Simulation summary

Compound; System; Theory; Remark; Result
bare Ru(0001); C atom (bonded to O, and to Ru of the surface) of intact adsorbed CO, coverage 0.99 per nm²; r²SCAN ΔSCF on r²SCAN+rVV10 geometries; not checked against measurements; "core-level C 1s binding-energy shift (relative to C bonded to O in gaseous CO, after adding the adsorbate-free surface's work function) -5.71 eV; initial-state part of the C 1s shift (relative to C bonded to O in gaseous CO, after adding the adsorbate-free surface's work function) 0.26 eV; final-state (screening) part of the C 1s shift (relative to C bonded to O in gaseous CO, after adding the adsorbate-free surface's work function) -5.97 eV"
gas-phase reaction SeCl(hmds) → SeCl + hmds; hmds: bis(trimethylsilyl)amido; PBE0-D3(BJ); -; "Se-N distance to the leaving ligand in the reactant 1.803 Å; total Wiberg-Mayer bond order to the leaving ligand 1.07; relaxed force constant of the bond that breaks 360 N/m; Bader charge on the leaving ligand in the reactant -0.27 e; electronic dissociation energy to unrelaxed fragments 311 kJ/mol"
sphalerite-type Ga0.75Sc0.25N with Gd occupying 16.7% of the cation sublattice; zero pressure, one Ga28Sc12Gd8N48 SQS; LDA; not checked against measurements; lattice constant a 4.670 Å
β-silicon nitride; substitutional carbon on the silicon site complexed with substitutional carbon on the silicon site, charge -2, atom: C with 3 N at 1.45 to 1.50 Å and 1 C at 1.54 Å, part of the defect; HSE06 ΔSCF on r²SCAN geometries; such values missed their lab check; core-level C 1s binding-energy shift (relative to C on Si's site at charge 0) -2.78 eV